Computed values

r²SCAN+U gives RaCoO₃ in P6₃/mmc an electron effective mass for density of states calculations of 21 mₑ, an effective density of states in the conduction band at 300 K of 2.4e+21 per cm³, a splitting between the lowest CB and the next like-spin CB of 0.00 eV, an effective hole mass of 2.2 mₑ, a hole density-of-states effective mass of 2.7 mₑ and an effective valence band density of states (300 K) of 1.1e+20 per cm³. r²SCAN+U predicts that KFeB4O6F3 in P21/c has an electron effective mass for density of states calculations of 19 mₑ, an effective density of states in the conduction band at 300 K of 2.1e+21 per cm³, a splitting between the lowest CB and the next like-spin CB of 0.00 eV, a hole density-of-states effective mass of 20 mₑ, an effective valence band density of states (300 K) of 2.2e+21 per cm³ and an energy offset ΔE to the next same-spin valence band of 0.00 eV. DFT-r2SCAN predicts that CsP₂AtO₈ in C2/m has an electron effective mass for density of states calculations of 5.3 mₑ, an effective density of states in the conduction band at 300 K of 3.1e+20 per cm³, an energy difference between the first and second conduction bands of 0.27 eV, an effective hole mass of 3.7 mₑ, a hole density-of-states effective mass of 5.4 mₑ and an effective valence band density of states (300 K) of 3.1e+20 per cm³. r²SCAN+rVV10 predicts that ordered Hg₀.₅Zn₀.₅Te in Pmc2₁ has an electron effective mass for density of states calculations of 0.056 mₑ, an effective density of states in the conduction band at 300 K of 3.3e+17 per cm³, an energy difference between the first and second conduction bands of 0.58 eV, an effective hole mass of 0.47 mₑ, a hole density-of-states effective mass of 0.62 mₑ and an effective valence band density of states (300 K) of 1.2e+19 per cm³. r²SCAN+rVV10 predicts that Rb₂GeCl₅F in I4mm has an electron effective mass for density of states calculations of 0.57 mₑ, an effective density of states in the conduction band at 300 K of 1.1e+19 per cm³, an energy difference between the first and second conduction bands of 3.52 eV, an effective hole mass of 1.7 mₑ, a hole density-of-states effective mass of 3.3 mₑ and an effective valence band density of states (300 K) of 1.5e+20 per cm³. r²SCAN+rVV10 gives Tl₂ZnGeS₄ in I4̄2m an electron effective mass for density of states calculations of 0.39 mₑ, an effective density of states in the conduction band at 300 K of 6.1e+18 per cm³, an energy difference between the first and second conduction bands of 1.89 eV, an effective hole mass of 0.73 mₑ, a hole density-of-states effective mass of 1.6 mₑ and an effective valence band density of states (300 K) of 5e+19 per cm³. r²SCAN+rVV10 predicts that AgScTe₂ in P3̄m1 has an electron effective mass for density of states calculations of 1.4 mₑ, an effective density of states in the conduction band at 300 K of 4.1e+19 per cm³, an energy difference between the first and second conduction bands of 1.26 eV, an effective hole mass of 0.24 mₑ, a hole density-of-states effective mass of 0.50 mₑ and an effective valence band density of states (300 K) of 8.9e+18 per cm³. r²SCAN+rVV10 predicts that ZrSnTe₃ in Pnma has an electron effective mass for density of states calculations of 2.0 mₑ, an effective density of states in the conduction band at 300 K of 7.3e+19 per cm³, an energy difference between the first and second conduction bands of 0.00 eV, an effective hole mass of 0.87 mₑ, a hole density-of-states effective mass of 2.2 mₑ and an effective valence band density of states (300 K) of 8.1e+19 per cm³.